Compound, Space group, System, Theory, Remark, Result
BaNbNiAs2, "I-4m2, tetragonal", -, AM05, -, density of states within about 0.2 eV of the Fermi level 0.785 states/eV per atom
ordered AlAs0.4Sb0.6, "R-3m, rhombohedral", "biaxially strained by -3% in the (11-20) plane, cell otherwise fixed", PBEsol, -, "density of states within about 0.2 eV of the Fermi level 0.389 states/eV per atom; energy relative to the unstrained cell 21.62 meV/atom; mean in-plane stress, positive in tension -5.922 GPa"
Hf3Mg2, "R-3m, rhombohedral", -, PBEsol+SOC, -, density of states within about 0.2 eV of the Fermi level 1.275 states/eV per atom
ZrIr2In, Pmmm, -, r2SCAN, -, "density of states within about 0.2 eV of the Fermi level 0.255 states/eV per atom; mean Fermi velocity 7.485 10⁵ m/s; Drude plasma energy (mean over directions) 5.081 eV; resistivity times mean free path, ρλ (mean over directions) 16.20 10⁻¹⁶ Ω m²"
AgCuS, P63/mmc, -, HSE03, -, density of states within about 0.2 eV of the Fermi level 0.025 states/eV per atom
V2CrFe, Fm-3m, -, WC, -, density of states within about 0.2 eV of the Fermi level 0.513 states/eV per atom; mean Fermi velocity 2.776 10⁵ m/s
KSmSe2, "R-3m, rhombohedral", -, HSE06, -, density of states within about 0.2 eV of the Fermi level 0.722 states/eV per atom; spin polarisation near the Fermi level 98.87 %; largest spin moment on one atom 5.401 μB
TiPtS2Se2, "P-3m1, trigonal", at 4.5 GPa, BEEF-vdW, -, density of states within about 0.2 eV of the Fermi level 0.224 states/eV per atom
YZrIn4, F-43m, -, rSCAN, -, density of states within about 0.2 eV of the Fermi level 0.492 states/eV per atom
SnGe2, "I41/amd, tetragonal", -, r2SCAN, -, density of states within about 0.2 eV of the Fermi level 0.043 states/eV per atom
NbIr5, Cmmm, -, PBEsol, -, density of states within about 0.2 eV of the Fermi level 0.613 states/eV per atom; shear modulus (Hill average) 216.9 GPa; Young's modulus (Hill average) 540.2 GPa; Poisson's ratio (Hill average) 0.245; longitudinal speed of sound in a polycrystal 5.644 km/s; transverse speed of sound in a polycrystal 3.280 km/s
RhCu7, "Fm-3m, cubic", -, LDA, -, density of states within about 0.2 eV of the Fermi level 0.474 states/eV per atom
BaAlAgGe2, "I-4m2, tetragonal", constrained to the BaMgAgGe2 lattice, LDA, -, density of states within about 0.2 eV of the Fermi level 0.441 states/eV per atom
Cu2Al, "Fm-3m, cubic", -, HSE06, -, density of states within about 0.2 eV of the Fermi level 0.342 states/eV per atom; mean Fermi velocity 12.87 10⁵ m/s
L12 Pt3Ag, Pm-3m, "+1.6% uniaxial strain along [001], other dimensions held", PBEsol, doubtful, density of states within about 0.2 eV of the Fermi level 0.936 states/eV per atom
TiZr2Mo, "Fm-3m, cubic", -, OFR2, -, density of states within about 0.2 eV of the Fermi level 1.933 states/eV per atom; mean Fermi velocity 3.331 10⁵ m/s
RhPt4Al5, "P4/mmm, tetragonal", constrained to the RhNi4Al5 lattice, PBEsol, -, density of states within about 0.2 eV of the Fermi level 0.377 states/eV per atom
Zr2ZnC, "R-3m, rhombohedral", -, HSE06, -, density of states within about 0.2 eV of the Fermi level 0.284 states/eV per atom; mean Fermi velocity 5.773 10⁵ m/s
SrPd2As2, "I4/mmm, tetragonal", constrained to the SrCo2As2 lattice, SCAN, -, density of states within about 0.2 eV of the Fermi level 0.739 states/eV per atom
LaY2In, "Pmm2, orthorhombic", -, LDA, -, density of states within about 0.2 eV of the Fermi level 1.367 states/eV per atom; mean Fermi velocity 2.395 10⁵ m/s
LaIrCo2, R-3m, on the lattice of LaFeCo2, r2SCAN, -, density of states within about 0.2 eV of the Fermi level 0.773 states/eV per atom; mean Fermi velocity 2.963 10⁵ m/s; spin polarisation near the Fermi level -2.53 %; largest spin moment on one atom 1.582 μB
Mg2Pt5Cu, "I4/mmm, tetragonal", -, rVV10, -, density of states within about 0.2 eV of the Fermi level 0.639 states/eV per atom
Mg2LaPt2, "I4/mmm, tetragonal", -, PBEsol, -, density of states within about 0.2 eV of the Fermi level 0.446 states/eV per atom; shear modulus (Hill average) 22.38 GPa; Young's modulus (Hill average) 62.13 GPa; elastic constant C11 116.2 GPa; elastic constant C12 74.51 GPa; elastic constant C13 75.96 GPa
B2 ruthenium monosilicide, -, -, TASK, -, density of states within about 0.2 eV of the Fermi level 0.081 states/eV per atom
yttrium dialuminide, "P6/mmm, hexagonal", -1% (0001) biaxial strain, MS-B86bl, -, "density of states within about 0.2 eV of the Fermi level 0.405 states/eV per atom; mean Fermi velocity 6.082 10⁵ m/s; mean in-plane stress, positive in tension -1.630 GPa"
BaIr2Si2, "I4/mmm, tetragonal", constrained to the BaCo2Si2 lattice, LDA, -, density of states within about 0.2 eV of the Fermi level 0.333 states/eV per atom
HfZrTiN2, "R3m, rhombohedral", -, PBEsol, -, density of states within about 0.2 eV of the Fermi level 0.462 states/eV per atom; shear modulus (Hill average) 120.3 GPa; Young's modulus (Hill average) 303.0 GPa; elastic constant C11 400.3 GPa; elastic constant C12 90.96 GPa; elastic constant C13 128.9 GPa
Ti4AuAg, P4/mmm, -, HISS, -, density of states within about 0.2 eV of the Fermi level 0.297 states/eV per atom
PtCd2, "Cmcm, orthorhombic", -, TM, -, density of states within about 0.2 eV of the Fermi level 0.336 states/eV per atom
TiNi3, "Pm-3m, cubic", constrained to the TiIr3 lattice, LDA, "doubtful: the average over energy may be far from the value at the Fermi level itself, and can even change the other way", density of states within about 0.2 eV of the Fermi level 0.971 states/eV per atom; mean Fermi velocity 1.221 10⁵ m/s
WPt2Cu, "P4/mmm, tetragonal", -, LDA, -, density of states within about 0.2 eV of the Fermi level 0.445 states/eV per atom; mean Fermi velocity 5.611 10⁵ m/s
BaZnSnSi2, "I-4m2, tetragonal", constrained to the BaZnAlSi2 lattice, LDA, -, density of states within about 0.2 eV of the Fermi level 0.493 states/eV per atom